BiSbS3 (P21/m) by r2SCAN, of the electrons alone, at long wavelengths -> refractive index 3.144, birefringence 0.377
monoclinic ScAlSe3 (C2/m) by r2SCAN+rVV10 -> density 4.09 g/cm³, energy above competing phases 36 meV/atom, cohesive energy 4.66 eV/atom
Ba$_{2}$HfO$_{6}$Sn (P4/mmm, tetragonal) by HSE06 hybrid DFT -> calculated least direct gap 5.25 eV, calculated band gap with spin-orbit coupling 5.16 eV, density 7.78 g/cm³, energy above competing phases 5 meV/atom
LiPS$_{4}$ (C2/m, monoclinic) by r2SCAN meta-GGA -> volume 24.8 Å³ per atom
RuTh$_{3}$ (C2/m, monoclinic) by r2SCAN meta-GGA -> formation energy -0.29 eV per atom
Al$_{2}$IrLi (Fm$\bar{3}$m, cubic) by r2SCAN meta-GGA -> formation energy -0.78 eV per atom
O$_{4}$TaTl$_{3}$ (P6$_{3}$/m, hexagonal) by r2SCAN meta-GGA -> electronic permittivity by r2SCAN 4.39
beta-BrHfN by rev-vdW-DF2 -> density 8.17 g/cm³, energy above competing phases -147 meV/atom
NaSn (P4/mmm, tetragonal) by r2SCAN+rVV10 -> net magnetic moment 0.00 μB per atom
KCdSn (P63/mmc) by r2SCAN+rVV10 -> share of sunlight that a flat surface absorbs 57 %, plasmonic quality −ε1/ε2 at 1550 nm 0.59, reflectance at 1550 nm 71 %, transmittance of daylight through a film 10 nm thick 39 %, contrast of the reflectance between polarisations at 1550 nm 21 points, ratio of the second-greatest to the greatest of the three principal plasma energies 1
WReAl (I4mm) by r2SCAN meta-GGA -> density 14.79 g/cm³, cohesive energy 6.54 eV/atom, states at Fermi level 0.30 per eV per atom
LuMg2SbO6 (R3) by HSE06 hybrid DFT -> formation energy -2.54 eV per atom